Task: estimate the r2SCAN+U result for double perovskite Ca3WO6 (temperature: 300).
Answer: c-axis lattice thermal conductivity at room temperature from the Boltzmann transport equation with r2SCAN+U 2.73 W/m-K

Q: What does r2SCAN+U give for TlTiVO5 (space group Pna21) (temperature: 300)?
A: The c-axis lattice thermal conductivity at room temperature from the Boltzmann transport equation with r2SCAN+U is 0.90 W/m-K.

Q: What does r2SCAN+U give for AgCu3O2 (space group Cmce) (temperature: 300)?
A: The c-axis lattice thermal conductivity at room temperature from the Boltzmann transport equation with r2SCAN+U is 1.28 W/m-K.

Q: What does r2SCAN+U give for CaCu2O4 (space group Pbcm) (temperature: 300, grain: 50)?
A: The c-axis lattice thermal conductivity at room temperature from the Boltzmann transport equation with r2SCAN+U is 13.37 W/m-K and the fraction of bulk lattice thermal conductivity retained at a grain size of 50 nm (300 K, r2SCAN+U) is 57 %.

Task: estimate the r2SCAN+U result for Cu2Ta3NbO11 (space group Cc) (temperature: 300).
Answer: c-axis lattice thermal conductivity at room temperature from the Boltzmann transport equation with r2SCAN+U 1.49 W/m-K

Task: estimate the r2SCAN+U result for TlV3O8 (space group P21/m) (temperature: 300).
Answer: c-axis lattice thermal conductivity at room temperature from the Boltzmann transport equation with r2SCAN+U 0.48 W/m-K

When PbMoO4 (I41/a) is measured, the thermal conductivity is 1.5 W/(m K) (along c).
Task: estimate the r2SCAN+U result for PbMoO4 (space group P21/c) (temperature: 300).
Answer: c-axis lattice thermal conductivity at room temperature from the Boltzmann transport equation with r2SCAN+U 0.72 W/m-K

Q: What does r2SCAN+U give for MoO3 (space group P21) (temperature: 300)?
A: The c-axis lattice thermal conductivity at room temperature from the Boltzmann transport equation with r2SCAN+U is 3.20 W/m-K.

Q: What does r2SCAN+U give for Ba2MoO5 (space group P212121) (temperature: 300)?
A: The c-axis lattice thermal conductivity at room temperature from the Boltzmann transport equation with r2SCAN+U is 1.13 W/m-K.

Q: What does r2SCAN+U give for AgCuRh2O4 (space group P-6m2) (temperature: 300)?
A: The c-axis lattice thermal conductivity at room temperature from the Boltzmann transport equation with r2SCAN+U is 36.57 W/m-K.

Task: estimate the r2SCAN+U result for NaCuO2 (space group Cmcm) (temperature: 300).
Answer: c-axis lattice thermal conductivity at room temperature from the Boltzmann transport equation with r2SCAN+U 4.12 W/m-K

Q: What does r2SCAN+U give for Mg2W3O8 (space group P63mc) (temperature: 300)?
A: The c-axis lattice thermal conductivity at room temperature from the Boltzmann transport equation with r2SCAN+U is 11.38 W/m-K.

Task: estimate the r2SCAN+U result for KCuO2 (space group Cmcm) (temperature: 300).
Answer: c-axis lattice thermal conductivity at room temperature from the Boltzmann transport equation with r2SCAN+U 13.27 W/m-K

Q: What does r2SCAN+U give for SrCu2O2 (space group I41/amd) (temperature: 300)?
A: The c-axis lattice thermal conductivity at room temperature from the Boltzmann transport equation with r2SCAN+U is 3.02 W/m-K.

Task: estimate the r2SCAN+U result for scheelite-type PbWO4 (space group I41/a) (temperature: 300).
Answer: c-axis lattice thermal conductivity at room temperature from the Boltzmann transport equation with r2SCAN+U 1.37 W/m-K

Q: What does r2SCAN+U give for Sr3WO6 (space group P21/c) (temperature: 300)?
A: The c-axis lattice thermal conductivity at room temperature from the Boltzmann transport equation with r2SCAN+U is 1.94 W/m-K.